Relaxed structures from a DFT study of these cases:
- P on Ge's site with added H near the interface of pseudomorphic Si0.5Ge0.5 on Si(001)
- P on Ge's site near the interface of pseudomorphic Si0.5Ge0.5 on Si(001)

They can include metastable forms and reference structures, such as a clean host or a free molecule. Learned potentials proposed many of the starting structures, and made any amorphous part.

A periodic cell (Ge59HPSi180), relaxed in HSE06:
241
Lattice="12.174 0 0 0 12.174 0 0 0 33.1968" pbc="T T T"
Ge 7.907 0.593 0.693
Si 11.591 1.815 0.677
Si 3.042 3.017 0.736
Si 6.67 4.265 0.673
Ge 10.343 5.469 0.669
Ge 1.832 6.666 0.719
Si 5.462 7.965 0.69
Ge 9.114 9.161 0.705
Ge 0.628 10.306 0.703
Si 4.267 11.57 0.73
Ge 0.025 0.017 2.114
Si 3.65 1.202 2.116
Ge 7.247 2.451 2.11
Ge 10.996 3.625 2.101
Si 2.411 4.811 2.115
Ge 6.071 6.109 2.055
Ge 9.786 7.316 2.133
Si 1.228 8.492 2.129
Si 4.892 9.761 2.1
Si 8.475 10.959 2.131
Si 1.862 0.607 3.521
Si 5.441 1.787 3.519
Ge 9.125 3.038 3.523
Si 0.625 4.253 3.523
Ge 4.226 5.471 3.503
Ge 7.897 6.728 3.529
Si 11.637 7.874 3.523
Ge 3.057 9.146 3.514
Si 6.677 10.36 3.516
Ge 10.317 11.55 3.511
Ge 1.221 2.422 4.947
Ge 4.859 3.613 4.945
Si 0.024 6.059 4.891
Si 3.646 7.301 4.906
Si 7.285 8.561 4.901
Ge 10.992 9.695 4.912
Si 2.462 10.998 4.914
Si 6.073 12.169 4.902
Ge 9.722 1.206 4.993
Ge 8.495 4.87 4.967
Si 7.846 0.606 6.324
Ge 1.842 6.656 6.317
Ge 5.475 7.897 6.295
Ge 9.123 9.082 6.331
Ge 0.642 10.408 6.349
Si 4.26 11.599 6.283
Si 11.574 1.806 6.379
Si 3.034 3.051 6.369
Si 6.684 4.213 6.354
Ge 10.394 5.472 6.351
Si 7.257 2.402 7.707
Si 10.991 3.617 7.726
Si 2.469 4.846 7.749
Ge 4.853 9.778 7.697
Ge 8.549 10.984 7.728
Si 0.006 0.034 7.793
Ge 3.643 1.214 7.759
Ge 6.086 6.042 7.759
Si 9.721 7.268 7.768
Ge 1.197 8.508 7.756
Si 5.487 1.856 9.141
Ge 9.12 3.006 9.067
Si 7.927 6.681 9.134
Si 10.385 11.534 9.147
Si 1.802 0.622 9.185
Ge 0.63 4.234 9.154
Si 4.245 5.444 9.155
Ge 11.52 7.875 9.211
Ge 3.039 9.158 9.177
Ge 6.7 10.359 9.154
Ge 9.712 1.172 10.544
Si 4.836 3.63 10.521
Ge 8.513 4.846 10.524
Si 2.4 10.996 10.544
Ge 6.099 0.053 10.576
Si 1.26 2.434 10.597
Si 0.055 6.042 10.596
Ge 3.657 7.272 10.576
Ge 7.317 8.487 10.57
Si 10.917 9.743 10.566
Ge 0.584 10.367 11.946
Si 7.928 0.592 12.012
Ge 11.576 1.778 11.983
Si 3.081 3.029 11.955
Ge 6.656 4.213 11.953
Ge 10.373 5.446 11.98
Si 1.844 6.632 11.982
Si 5.491 7.876 11.967
Si 9.133 9.154 11.966
Ge 4.213 11.595 11.961
Si 2.505 4.834 13.332
Ge 4.889 9.717 13.344
Si 3.651 1.249 13.364
Si 7.337 2.413 13.361
P 10.893 3.584 13.365
Ge 6.06 6.073 13.415
Ge 9.712 7.322 13.403
Ge 1.215 8.479 13.357
Si 8.569 10.959 13.364
Si 0 12.15 13.425
H 0.016 5.775 13.548
Si 0.49 4.581 14.495
Si 9.124 3.052 14.744
Ge 1.822 0.678 14.779
Ge 5.49 1.837 14.783
Si 4.229 5.442 14.809
Si 7.903 6.67 14.796
Ge 11.547 7.969 14.847
Ge 3.06 9.09 14.802
Ge 6.735 10.377 14.774
Si 10.353 11.564 14.768
Ge 1.128 2.644 16.056
Si 8.544 4.87 16.149
Si 6.086 0.006 16.198
Ge 9.75 1.23 16.165
Si 4.862 3.668 16.192
Si 3.651 7.251 16.198
Ge 7.315 8.498 16.204
Si 10.939 9.812 16.207
Ge 2.437 10.977 16.201
Ge 0.002 6.104 16.262
Si 3.015 3.068 17.517
Si 6.71 4.261 17.522
Si 7.892 0.617 17.558
Si 11.595 1.859 17.554
Si 10.316 5.462 17.59
Si 1.863 6.702 17.614
Si 5.45 7.894 17.57
Si 9.154 9.151 17.582
Si 0.583 10.371 17.58
Si 4.285 11.582 17.579
Si 12.168 0.03 18.924
Si 3.64 1.25 18.898
Si 7.3 2.447 18.913
Si 10.943 3.642 18.936
Si 2.454 4.86 18.938
Si 6.101 6.078 18.914
Si 9.74 7.311 18.929
Si 1.216 8.541 18.929
Si 4.866 9.739 18.922
Si 8.517 10.971 18.926
Si 1.829 0.624 20.275
Si 5.466 1.844 20.269
Si 9.119 3.044 20.29
Si 0.608 4.265 20.279
Si 4.278 5.474 20.287
Si 7.912 6.707 20.284
Si 11.57 7.911 20.286
Si 3.04 9.149 20.288
Si 6.692 10.351 20.282
Si 10.345 11.581 20.283
Si 6.078 0.012 21.629
Si 1.215 2.442 21.641
Si 8.52 4.877 21.643
Si 0.005 6.088 21.645
Si 3.657 7.311 21.634
Si 7.302 8.529 21.645
Si 10.953 9.745 21.635
Si 2.433 10.974 21.642
Si 9.73 1.221 21.651
Si 4.875 3.656 21.652
Si 7.903 0.61 23
Si 11.563 1.831 23.001
Si 3.041 3.05 23.001
Si 6.7 4.266 23.008
Si 10.349 5.481 23.001
Si 1.832 6.7 22.998
Si 5.476 7.92 23.002
Si 9.131 9.134 23.001
Si 0.605 10.356 22.996
Si 4.26 11.577 22.999
Si 12.169 0.005 24.36
Si 3.651 1.225 24.36
Si 7.305 2.437 24.363
Si 10.956 3.656 24.362
Si 2.436 4.875 24.361
Si 6.086 6.093 24.363
Si 9.74 7.307 24.361
Si 1.216 8.528 24.354
Si 4.867 9.747 24.357
Si 8.517 10.959 24.36
Si 1.824 0.615 25.717
Si 5.477 1.83 25.719
Si 9.132 3.043 25.722
Si 0.608 4.268 25.72
Si 4.261 5.48 25.721
Si 7.915 6.697 25.721
Si 11.566 7.918 25.719
Si 3.041 9.136 25.714
Si 6.692 10.347 25.719
Si 10.343 11.569 25.72
Si 6.085 0.001 27.076
Si 9.739 1.218 27.085
Si 1.218 2.442 27.078
Si 4.871 3.653 27.08
Si 8.521 4.868 27.081
Si 12.173 6.093 27.082
Si 3.647 7.308 27.073
Si 7.302 8.521 27.079
Si 10.953 9.743 27.08
Si 2.433 10.962 27.073
Si 7.908 0.608 28.438
Si 11.57 1.828 28.439
Si 3.045 3.047 28.438
Si 6.696 4.256 28.443
Si 10.347 5.478 28.441
Si 1.826 6.702 28.44
Si 5.474 7.907 28.432
Si 9.125 9.133 28.44
Si 0.61 10.354 28.433
Si 4.258 11.567 28.433
Si 0.012 0.004 29.798
Si 3.65 1.218 29.795
Si 7.298 2.427 29.805
Si 10.96 3.651 29.801
Si 2.439 4.875 29.797
Si 6.078 6.081 29.796
Si 9.729 7.303 29.797
Si 1.217 8.533 29.795
Si 4.867 9.734 29.784
Si 8.518 10.961 29.801
Si 11.56 7.918 31.143
Si 6.683 10.347 31.15
Si 10.356 11.572 31.146
Si 1.838 0.604 31.169
Si 5.464 1.826 31.166
Si 9.131 3.035 31.156
Si 0.621 4.253 31.155
Si 4.259 5.478 31.17
Si 7.897 6.694 31.156
Si 3.049 9.132 31.154
Si 9.768 1.219 32.517
Si 1.237 2.432 32.531
Si 4.843 3.644 32.538
Si 8.483 4.852 32.501
Si 0.006 6.09 32.483
Si 3.668 7.317 32.52
Si 7.276 8.521 32.51
Si 10.954 9.745 32.495
Si 2.475 10.955 32.528
Si 6.054 12.161 32.513

A periodic cell (Ge59HPSi180, charge +1, net moment 1 μB), relaxed in HSE06:
241
Lattice="12.174 0 0 0 12.174 0 0 0 33.1968" pbc="T T T"
Ge 7.918 0.6 0.686
Si 11.599 1.822 0.673
Si 3.052 3.025 0.732
Si 6.681 4.274 0.668
Ge 10.35 5.476 0.664
Ge 1.84 6.674 0.713
Si 5.472 7.975 0.683
Ge 9.126 9.166 0.693
Ge 0.637 10.313 0.697
Si 4.278 11.582 0.72
Ge 6.087 6.122 2.047
Ge 0.038 0.025 2.108
Si 3.664 1.211 2.11
Ge 7.26 2.46 2.101
Ge 11.007 3.634 2.094
Si 2.424 4.821 2.108
Ge 9.796 7.324 2.125
Si 1.24 8.501 2.121
Si 4.91 9.777 2.086
Si 8.496 10.965 2.116
Si 1.876 0.617 3.511
Si 5.459 1.795 3.51
Ge 9.137 3.049 3.515
Si 0.637 4.265 3.514
Ge 4.242 5.484 3.489
Ge 7.91 6.742 3.526
Si 11.647 7.886 3.512
Ge 3.075 9.166 3.493
Si 6.704 10.366 3.498
Ge 10.33 11.562 3.503
Si 6.111 -0.001 4.878
Ge 1.239 2.436 4.933
Ge 4.879 3.627 4.929
Si 0.038 6.074 4.878
Si 3.675 7.328 4.879
Si 7.303 8.578 4.899
Ge 11.006 9.707 4.902
Si 2.48 11.008 4.901
Ge 9.736 1.219 4.984
Ge 8.507 4.881 4.959
Si 4.303 11.59 6.241
Si 7.864 0.623 6.323
Si 3.055 3.066 6.347
Ge 10.406 5.488 6.339
Ge 1.869 6.695 6.275
Ge 5.494 7.91 6.29
Ge 9.14 9.106 6.331
Ge 0.654 10.421 6.336
Si 11.591 1.821 6.362
Si 6.698 4.225 6.35
Ge 3.713 1.212 7.691
Si 7.274 2.419 7.709
Si 11.015 3.633 7.708
Si 2.511 4.897 7.694
Ge 1.21 8.521 7.743
Ge 4.863 9.785 7.694
Ge 8.567 11.009 7.736
Si 0.022 0.052 7.777
Ge 6.108 6.056 7.757
Si 9.732 7.284 7.759
Si 1.886 0.596 9.087
Si 5.5 1.868 9.14
Ge 9.147 3.038 9.059
Ge 0.676 4.306 9.075
Si 4.263 5.459 9.144
Si 7.947 6.701 9.136
Ge 11.527 7.896 9.199
Ge 3.04 9.165 9.179
Ge 6.707 10.375 9.15
Si 10.412 11.56 9.159
Si 1.556 2.517 10.332
Ge 9.64 1.183 10.542
Si 4.873 3.659 10.52
Ge 8.531 4.861 10.529
Si 2.395 11.013 10.535
Ge 6.074 0.055 10.577
Si 0.069 6.059 10.576
Ge 3.669 7.274 10.575
Ge 7.31 8.5 10.569
Si 10.905 9.752 10.565
H 0.333 2.195 11.284
Ge 0.563 10.406 11.93
Si 7.89 0.588 12.025
Si 3.12 3.077 11.953
Ge 6.682 4.229 11.96
Ge 10.386 5.482 11.972
Si 1.829 6.668 11.972
Si 5.488 7.886 11.974
Si 9.119 9.166 11.965
Ge 4.194 11.601 11.958
Ge 11.193 1.716 12.32
Si 2.389 4.846 13.341
Ge 1.2 8.517 13.346
Ge 4.876 9.727 13.348
Si 3.656 1.27 13.35
Si 7.346 2.425 13.37
Ge 6.024 6.069 13.418
Ge 9.675 7.33 13.402
Si 8.556 10.96 13.373
P 10.877 3.696 13.501
Si 12.139 12.1 13.511
Si 0.579 4.258 14.748
Ge 1.85 0.628 14.767
Ge 5.489 1.843 14.789
Si 9.088 3.088 14.81
Si 4.167 5.44 14.802
Si 7.868 6.659 14.809
Ge 11.529 7.962 14.819
Ge 3.052 9.08 14.803
Ge 6.722 10.376 14.782
Si 10.32 11.511 14.821
Si 6.074 0.006 16.204
Ge 9.724 1.217 16.174
Ge 1.183 2.46 16.201
Si 4.843 3.674 16.186
Si 8.486 4.881 16.202
Ge 12.143 6.065 16.194
Si 3.631 7.244 16.203
Ge 7.294 8.494 16.212
Ge 2.434 10.946 16.222
Si 10.912 9.76 16.251
Si 7.871 0.613 17.576
Si 11.536 1.827 17.607
Si 3.053 3.066 17.575
Si 6.661 4.267 17.557
Si 10.296 5.457 17.587
Si 1.826 6.68 17.583
Si 5.431 7.886 17.579
Si 9.124 9.123 17.613
Si 0.568 10.35 17.593
Si 4.28 11.571 17.591
Si 3.639 1.224 18.93
Si 7.277 2.445 18.926
Si 6.069 6.081 18.94
Si 1.195 8.514 18.929
Si 4.854 9.728 18.934
Si 8.502 10.963 18.938
Si 12.155 0.001 18.951
Si 10.926 3.65 18.952
Si 2.428 4.867 18.951
Si 9.726 7.292 18.951
Si 1.816 0.612 20.293
Si 5.46 1.834 20.295
Si 9.1 3.041 20.3
Si 0.592 4.259 20.296
Si 4.251 5.476 20.307
Si 7.895 6.69 20.3
Si 11.555 7.902 20.3
Si 3.024 9.13 20.289
Si 6.68 10.341 20.294
Si 10.325 11.568 20.301
Si 6.07 -0.001 21.646
Si 10.943 9.736 21.65
Si 2.421 10.957 21.649
Si 9.718 1.218 21.658
Si 1.203 2.434 21.654
Si 4.858 3.652 21.663
Si 8.505 4.868 21.66
Si 12.166 6.083 21.66
Si 3.641 7.309 21.653
Si 7.295 8.52 21.655
Si 7.895 0.605 23.011
Si 11.55 1.827 23.01
Si 3.029 3.044 23.013
Si 6.684 4.259 23.02
Si 10.337 5.476 23.013
Si 1.819 6.696 23.014
Si 5.468 7.914 23.011
Si 9.121 9.127 23.012
Si 0.595 10.349 23.007
Si 4.248 11.565 23.006
Si 12.162 0.001 24.367
Si 3.642 1.218 24.366
Si 7.296 2.432 24.372
Si 10.949 3.653 24.371
Si 2.428 4.871 24.371
Si 6.079 6.089 24.372
Si 9.733 7.303 24.371
Si 1.208 8.525 24.367
Si 4.862 9.741 24.366
Si 8.512 10.955 24.369
Si 1.817 0.613 25.723
Si 5.469 1.824 25.725
Si 9.125 3.041 25.728
Si 0.602 4.266 25.727
Si 4.255 5.477 25.727
Si 7.908 6.694 25.728
Si 11.559 7.916 25.728
Si 3.036 9.133 25.721
Si 6.688 10.346 25.725
Si 10.338 11.566 25.727
Si 6.082 0 27.081
Si 9.737 1.218 27.088
Si 1.216 2.441 27.082
Si 4.869 3.651 27.083
Si 8.519 4.867 27.086
Si 12.171 6.092 27.087
Si 3.646 7.306 27.078
Si 7.3 8.521 27.083
Si 10.951 9.743 27.086
Si 2.432 10.962 27.077
Si 7.907 0.609 28.44
Si 11.569 1.829 28.441
Si 3.044 3.048 28.441
Si 6.695 4.256 28.444
Si 10.346 5.478 28.443
Si 1.826 6.702 28.443
Si 5.473 7.908 28.434
Si 9.124 9.134 28.443
Si 0.61 10.355 28.436
Si 4.257 11.568 28.437
Si 0.016 0.007 29.798
Si 3.653 1.221 29.797
Si 7.302 2.431 29.805
Si 10.963 3.653 29.801
Si 2.442 4.877 29.799
Si 6.081 6.083 29.796
Si 9.732 7.305 29.797
Si 1.222 8.535 29.795
Si 4.87 9.737 29.785
Si 8.521 10.964 29.801
Si 11.566 7.92 31.14
Si 6.687 10.352 31.147
Si 10.361 11.576 31.144
Si 1.842 0.609 31.168
Si 5.47 1.833 31.163
Si 9.136 3.039 31.153
Si 0.625 4.256 31.154
Si 4.263 5.482 31.169
Si 7.901 6.698 31.154
Si 3.053 9.137 31.154
Si 9.777 1.224 32.513
Si 1.246 2.438 32.529
Si 4.852 3.652 32.536
Si 8.491 4.858 32.497
Si 0.013 6.095 32.48
Si 3.676 7.324 32.517
Si 7.284 8.528 32.504
Si 10.965 9.749 32.489
Si 2.483 10.962 32.524
Si 6.064 12.17 32.506

A periodic cell (Ge59HPSi180, charge +2), relaxed in HSE06:
241
Lattice="12.174 0 0 0 12.174 0 0 0 33.1968" pbc="T T T"
Ge 7.909 0.591 0.683
Si 11.593 1.813 0.669
Si 3.044 3.017 0.728
Si 6.672 4.262 0.663
Ge 10.345 5.466 0.657
Ge 1.836 6.665 0.709
Si 5.466 7.965 0.679
Ge 9.118 9.159 0.692
Ge 0.631 10.304 0.695
Si 4.27 11.569 0.722
Ge 6.074 6.108 2.04
Ge 0.028 0.015 2.103
Si 3.653 1.202 2.105
Ge 7.248 2.448 2.097
Ge 10.999 3.624 2.089
Si 2.415 4.811 2.104
Ge 9.79 7.312 2.117
Si 1.234 8.489 2.117
Si 4.897 9.759 2.087
Si 8.481 10.955 2.115
Si 1.867 0.603 3.506
Si 5.445 1.785 3.506
Ge 9.127 3.035 3.506
Si 0.629 4.25 3.509
Ge 4.232 5.471 3.488
Ge 7.902 6.721 3.51
Si 11.641 7.868 3.504
Ge 3.065 9.138 3.499
Si 6.688 10.353 3.498
Ge 10.319 11.548 3.496
Ge 1.23 2.419 4.928
Ge 4.866 3.615 4.929
Ge 8.495 4.864 4.949
Si 0.03 6.057 4.874
Si 3.655 7.297 4.896
Si 7.286 8.551 4.88
Ge 10.995 9.688 4.888
Si 2.472 10.991 4.893
Si 6.086 12.163 4.877
Ge 9.722 1.204 4.977
Si 7.846 0.61 6.31
Si 3.041 3.052 6.348
Si 6.689 4.212 6.343
Ge 10.395 5.47 6.325
Ge 1.847 6.651 6.3
Ge 5.486 7.889 6.285
Ge 9.127 9.064 6.3
Ge 0.648 10.394 6.317
Si 4.281 11.578 6.25
Si 11.58 1.8 6.352
Ge 3.691 1.207 7.703
Si 7.255 2.404 7.703
Si 11 3.614 7.693
Si 2.477 4.845 7.734
Si 9.72 7.259 7.749
Ge 1.203 8.504 7.737
Ge 4.861 9.769 7.685
Ge 8.534 10.964 7.686
Si 0.015 0.022 7.755
Ge 6.094 6.036 7.755
Ge 9.138 3.014 9.04
Si 1.858 0.572 9.097
Si 5.488 1.861 9.142
Ge 0.628 4.229 9.127
Si 4.249 5.438 9.146
Si 7.937 6.68 9.131
Ge 6.705 10.359 9.143
Si 10.389 11.486 9.082
Ge 11.52 7.867 9.184
Ge 3.046 9.139 9.162
Ge 9.675 1.128 10.475
Si 1.359 2.405 10.49
Si 4.828 3.638 10.528
Ge 8.502 4.828 10.525
Si 10.907 9.729 10.543
Si 2.432 10.991 10.517
Ge 6.116 0.061 10.57
Si 0.062 6.043 10.577
Ge 3.671 7.26 10.572
Ge 7.312 8.487 10.562
Ge 11.755 1.373 11.639
Ge 0.598 10.348 11.89
Si 7.938 0.61 12.025
Si 3.062 3.046 11.971
Ge 6.643 4.229 11.962
Ge 10.347 5.542 11.956
Si 1.831 6.655 11.963
Si 5.488 7.888 11.97
Si 9.116 9.187 11.953
Ge 4.227 11.607 11.951
H 11.207 2.735 12.94
Ge 4.888 9.732 13.343
Si 3.684 1.268 13.355
Si 7.36 2.446 13.364
Si 2.398 4.854 13.351
Ge 6.024 6.082 13.421
Ge 9.665 7.374 13.407
Ge 1.219 8.491 13.357
Si 8.556 10.974 13.365
Si 0.02 12.102 13.443
P 10.858 3.932 13.652
Ge 1.869 0.639 14.757
Ge 5.512 1.853 14.794
Si 0.625 4.336 14.826
Si 4.176 5.454 14.809
Si 7.865 6.686 14.812
Ge 11.532 7.987 14.82
Ge 3.066 9.095 14.805
Ge 6.727 10.391 14.782
Si 10.338 11.569 14.766
Si 9.06 3.124 14.855
Si 6.085 0.017 16.208
Ge 9.745 1.241 16.174
Ge 1.19 2.467 16.206
Si 4.856 3.686 16.187
Si 8.482 4.926 16.225
Ge 12.163 6.133 16.247
Si 3.643 7.262 16.209
Ge 7.301 8.518 16.217
Si 10.935 9.817 16.216
Ge 2.443 10.963 16.224
Si 7.884 0.628 17.572
Si 11.547 1.847 17.615
Si 3.065 3.078 17.577
Si 6.662 4.288 17.571
Si 10.305 5.485 17.603
Si 1.851 6.721 17.616
Si 5.441 7.907 17.584
Si 9.145 9.162 17.59
Si 0.577 10.375 17.592
Si 4.289 11.589 17.593
Si 3.649 1.239 18.935
Si 7.289 2.46 18.927
Si 6.075 6.104 18.949
Si 9.738 7.331 18.948
Si 1.205 8.55 18.947
Si 4.861 9.747 18.939
Si 8.514 10.982 18.938
Si 12.164 0.018 18.957
Si 10.934 3.671 18.959
Si 2.438 4.882 18.954
Si 1.825 0.628 20.299
Si 5.471 1.848 20.296
Si 9.108 3.057 20.305
Si 0.602 4.275 20.301
Si 4.258 5.491 20.314
Si 7.906 6.717 20.298
Si 11.564 7.923 20.307
Si 3.034 9.155 20.301
Si 6.689 10.358 20.293
Si 10.334 11.584 20.306
Si 6.078 0.013 21.648
Si 9.725 1.233 21.662
Si 1.21 2.449 21.658
Si 4.867 3.665 21.666
Si 8.513 4.889 21.657
Si 12.172 6.099 21.663
Si 3.644 7.324 21.657
Si 7.3 8.538 21.659
Si 10.948 9.753 21.657
Si 2.428 10.977 21.66
Si 7.901 0.617 23.014
Si 11.557 1.839 23.014
Si 3.037 3.056 23.015
Si 6.693 4.274 23.019
Si 10.343 5.488 23.014
Si 1.824 6.709 23.017
Si 5.473 7.927 23.013
Si 9.126 9.14 23.017
Si 0.601 10.363 23.013
Si 4.257 11.58 23.012
Si 12.165 0.012 24.372
Si 3.647 1.23 24.37
Si 7.301 2.444 24.372
Si 10.952 3.663 24.373
Si 2.432 4.881 24.372
Si 6.082 6.1 24.373
Si 9.736 7.313 24.373
Si 1.21 8.535 24.37
Si 4.865 9.752 24.368
Si 8.515 10.966 24.372
Si 1.821 0.62 25.725
Si 5.475 1.834 25.726
Si 9.128 3.048 25.729
Si 0.605 4.273 25.728
Si 4.258 5.485 25.728
Si 7.911 6.701 25.729
Si 11.561 7.923 25.73
Si 3.039 9.14 25.723
Si 6.69 10.353 25.727
Si 10.341 11.574 25.729
Si 6.082 0.006 27.081
Si 9.737 1.223 27.09
Si 1.216 2.446 27.083
Si 4.869 3.657 27.084
Si 8.519 4.872 27.086
Si 12.171 6.097 27.088
Si 3.646 7.311 27.079
Si 7.3 8.526 27.084
Si 10.951 9.748 27.087
Si 2.432 10.967 27.078
Si 7.906 0.611 28.44
Si 11.569 1.831 28.441
Si 3.044 3.05 28.44
Si 6.695 4.258 28.444
Si 10.346 5.48 28.443
Si 1.825 6.704 28.442
Si 5.473 7.91 28.434
Si 9.124 9.136 28.444
Si 0.61 10.357 28.436
Si 4.257 11.57 28.436
Si 0.012 0.007 29.798
Si 3.65 1.221 29.795
Si 7.298 2.429 29.805
Si 10.96 3.653 29.8
Si 2.439 4.877 29.797
Si 6.078 6.083 29.795
Si 9.729 7.305 29.797
Si 1.218 8.535 29.794
Si 4.867 9.737 29.783
Si 8.518 10.964 29.801
Si 11.562 7.918 31.139
Si 6.683 10.348 31.146
Si 10.357 11.573 31.143
Si 1.839 0.605 31.167
Si 5.465 1.827 31.163
Si 9.132 3.035 31.152
Si 0.621 4.253 31.151
Si 4.26 5.478 31.166
Si 7.898 6.695 31.152
Si 3.05 9.134 31.151
Si 9.769 1.219 32.511
Si 1.239 2.433 32.526
Si 4.844 3.645 32.532
Si 8.484 4.852 32.494
Si 0.008 6.09 32.476
Si 3.67 7.318 32.513
Si 7.278 8.522 32.502
Si 10.958 9.745 32.488
Si 2.477 10.957 32.522
Si 6.055 12.162 32.507
